Computed values

Formula & Space group & Method & Result \\
\hline
ordered Sr$_{0.5}$Ca$_{0.5}$CuSi & P$\bar{3}$m1, trigonal & r²SCAN & mean Bader atomic volume of strontium 19.6 Å^3; mean Bader atomic volume of calcium 14.2 Å^3; mean Bader atomic volume of copper 20.4 Å^3; mean Bader atomic volume of silicon 26.7 Å^3 \\
C$_{6}$H$_{4}$Cl$_{2}$CoN$_{2}$ & Pnma, orthorhombic & r²SCAN+rVV10 & mean Bader atomic volume of cobalt 10.2 Å^3; mean Bader atomic volume of carbon 10.2 Å^3; mean Bader atomic volume of nitrogen 17.8 Å^3; mean Bader atomic volume of hydrogen 5.8 Å^3; mean Bader atomic volume of chlorine 27.1 Å^3 \\
C16H17N & P21 & r²SCAN+rVV10 & mean Bader atomic volume of carbon 10.8 Å^3; mean Bader atomic volume of hydrogen 6.7 Å^3; mean Bader atomic volume of nitrogen 11.9 Å^3 \\
BiAlO3 & R-3 & r²SCAN+rVV10 & mean Bader atomic volume of bismuth 24.7 Å^3; mean Bader atomic volume of aluminum 3.1 Å^3; mean Bader atomic volume of oxygen 14.0 Å^3 \\
RbKMoS4 & P21/m & r²SCAN+rVV10 & mean Bader atomic volume of rubidium 27.8 Å^3; mean Bader atomic volume of potassium 20.7 Å^3; mean Bader atomic volume of molybdenum 14.4 Å^3; mean Bader atomic volume of sulfur 34.0 Å^3 \\
Sr$_{3}$CrB$_{3}$O$_{9}$ & R$\bar{3}$, rhombohedral & r²SCAN+U & mean Bader atomic volume of strontium 16.0 Å^3; mean Bader atomic volume of chromium 7.8 Å^3; mean Bader atomic volume of boron 1.5 Å^3; mean Bader atomic volume of oxygen 14.0 Å^3 \\
RuCuBiO$_{5}$ & C2/c, monoclinic & r²SCAN+U & mean Bader atomic volume of bismuth 19.0 Å^3; mean Bader atomic volume of copper 12.3 Å^3; mean Bader atomic volume of ruthenium 10.1 Å^3; mean Bader atomic volume of oxygen 12.9 Å^3 \\
LaLiOTe & P4/nmm, tetragonal & r²SCAN & mean Bader atomic volume of lithium 3.8 Å^3; mean Bader atomic volume of lanthanum 20.5 Å^3; mean Bader atomic volume of oxygen 13.9 Å^3; mean Bader atomic volume of tellurium 48.5 Å^3 \\
Sn$_{2}$Sc$_{6}$As & P$\bar{6}$2m, hexagonal & r²SCAN & mean Bader atomic volume of scandium 14.5 Å^3; mean Bader atomic volume of tin 40.5 Å^3; mean Bader atomic volume of arsenic 33.5 Å^3 \\
Y$_{5}$As$_{2}$O$_{10}$Br & C2/m, monoclinic & r²SCAN & mean Bader atomic volume of yttrium 12.8 Å^3; mean Bader atomic volume of arsenic 13.8 Å^3; mean Bader atomic volume of oxygen 14.1 Å^3; mean Bader atomic volume of bromine 30.1 Å^3 \\
TiNaRbBr$_{6}$ & P312, trigonal & r²SCAN+rVV10 & mean Bader atomic volume of rubidium 29.3 Å^3; mean Bader atomic volume of sodium 9.4 Å^3; mean Bader atomic volume of titanium 9.2 Å^3; mean Bader atomic volume of bromine 41.3 Å^3 \\
YPtGe & Imm2 & r²SCAN & mean Bader atomic volume of yttrium 14.6 Å^3; mean Bader atomic volume of platinum 25.2 Å^3; mean Bader atomic volume of germanium 18.4 Å^3 \\
ReHgNaO$_{4}$ & Cmcm, orthorhombic & r²SCAN+rVV10 & mean Bader atomic volume of sodium 8.8 Å^3; mean Bader atomic volume of mercury 41.4 Å^3; mean Bader atomic volume of rhenium 11.7 Å^3; mean Bader atomic volume of oxygen 18.2 Å^3 \\
Cr$_{3}$FeZn$_{2}$O$_{8}$ & R$\bar{3}$m, rhombohedral & r²SCAN+U & mean Bader atomic volume of zinc 10.7 Å^3; mean Bader atomic volume of iron 7.4 Å^3; mean Bader atomic volume of chromium 7.6 Å^3; mean Bader atomic volume of oxygen 11.8 Å^3 \\
SrCuTeO5 & C2/c & r²SCAN+U & mean Bader atomic volume of strontium 16.3 Å^3; mean Bader atomic volume of copper 11.4 Å^3; mean Bader atomic volume of tellurium 8.5 Å^3; mean Bader atomic volume of oxygen 13.7 Å^3 \\
Ti$_{4}$CN$_{2}$ & Cmcm, orthorhombic & r²SCAN & mean Bader atomic volume of titanium 9.3 Å^3; mean Bader atomic volume of carbon 14.3 Å^3; mean Bader atomic volume of nitrogen 11.2 Å^3 \\
V$_{2}$MgO$_{4}$ & C2/c, monoclinic & r²SCAN+U & mean Bader atomic volume of magnesium 4.4 Å^3; mean Bader atomic volume of vanadium 8.7 Å^3; mean Bader atomic volume of oxygen 13.1 Å^3 \\
VTa$_{3}$Se$_{6}$ & P6$_{3}$22, hexagonal & r²SCAN & mean Bader atomic volume of tantalum 14.6 Å^3; mean Bader atomic volume of vanadium 11.0 Å^3; mean Bader atomic volume of selenium 24.5 Å^3 \\
marinite Li$_{2}$MnS$_{2}$O$_{8}$ & - & r²SCAN+U & mean Bader atomic volume of lithium 3.1 Å^3; mean Bader atomic volume of manganese 10.2 Å^3; mean Bader atomic volume of sulfur 3.4 Å^3; mean Bader atomic volume of oxygen 16.2 Å^3 \\
Ag$_{2}$Pd$_{5}$W & I4/mmm, tetragonal & r²SCAN & mean Bader atomic volume of tungsten 13.8 Å^3; mean Bader atomic volume of palladium 15.5 Å^3; mean Bader atomic volume of silver 16.1 Å^3 \\
LaPb$_{2}$KBr$_{8}$ & P2/m, monoclinic & r²SCAN+rVV10 & mean Bader atomic volume of potassium 21.3 Å^3; mean Bader atomic volume of lead 25.9 Å^3; mean Bader atomic volume of lanthanum 21.9 Å^3; mean Bader atomic volume of bromine 42.6 Å^3 \\
SrNi3B & Imma & r²SCAN & mean Bader atomic volume of strontium 17.8 Å^3; mean Bader atomic volume of nickel 15.3 Å^3; mean Bader atomic volume of boron 9.4 Å^3 \\
Sr$_{5}$RaSe$_{6}$ & C2/m, monoclinic & r²SCAN+rVV10 & mean Bader atomic volume of radium 30.7 Å^3; mean Bader atomic volume of strontium 19.9 Å^3; mean Bader atomic volume of selenium 42.1 Å^3 \\
AlHf$_4$N$_2$Sn & P-6m2 & r²SCAN & mean Bader atomic volume of hafnium 14.4 Å^3; mean Bader atomic volume of aluminum 22.1 Å^3; mean Bader atomic volume of tin 25.3 Å^3; mean Bader atomic volume of nitrogen 11.9 Å^3 \\
La3Rh2In3Ge & P-62m & r²SCAN & mean Bader atomic volume of lanthanum 22.6 Å^3; mean Bader atomic volume of rhodium 26.2 Å^3; mean Bader atomic volume of indium 24.3 Å^3; mean Bader atomic volume of germanium 24.3 Å^3 \\
CaGeO$_{3}$ & P$\bar{1}$, triclinic & r²SCAN & mean Bader atomic volume of calcium 12.4 Å^3; mean Bader atomic volume of germanium 7.8 Å^3; mean Bader atomic volume of oxygen 15.8 Å^3 \\
K2PtTeS & Imm2 & r²SCAN+rVV10 & mean Bader atomic volume of potassium 21.5 Å^3; mean Bader atomic volume of platinum 26.8 Å^3; mean Bader atomic volume of tellurium 39.2 Å^3; mean Bader atomic volume of sulfur 29.8 Å^3 \\
InMg$_{2}$K$_{2}$Cl$_{7}$ & I4/mmm, tetragonal & r²SCAN+rVV10 & mean Bader atomic volume of potassium 21.9 Å^3; mean Bader atomic volume of magnesium 5.3 Å^3; mean Bader atomic volume of indium 28.9 Å^3; mean Bader atomic volume of chlorine 31.4 Å^3 \\
CaFe$_{2}$P$_{4}$O$_{14}$ & P$\bar{1}$, triclinic & r²SCAN+U & mean Bader atomic volume of calcium 13.3 Å^3; mean Bader atomic volume of iron 7.5 Å^3; mean Bader atomic volume of phosphorus 2.8 Å^3; mean Bader atomic volume of oxygen 15.2 Å^3 \\
P2Se & P21/m & r²SCAN+rVV10 & mean Bader atomic volume of phosphorus 17.6 Å^3; mean Bader atomic volume of selenium 28.6 Å^3 \\
In$_{3}$PdNi$_{2}$Y$_{3}$ & P$\bar{6}$2m, hexagonal & r²SCAN & mean Bader atomic volume of yttrium 16.1 Å^3; mean Bader atomic volume of nickel 22.2 Å^3; mean Bader atomic volume of palladium 22.0 Å^3; mean Bader atomic volume of indium 23.9 Å^3 \\
MnWV$_{2}$ & F$\bar{4}$3m, cubic & r²SCAN & mean Bader atomic volume of vanadium 10.7 Å^3; mean Bader atomic volume of tungsten 18.7 Å^3; mean Bader atomic volume of manganese 13.1 Å^3 \\